Calculated properties

Q: What does PBEsol give for a neutral Sc vacancy in Sc2ZrPd in P4/mmm (32-atom cell, from the pure elements)?
A: The defect formation energy is 2.48 eV.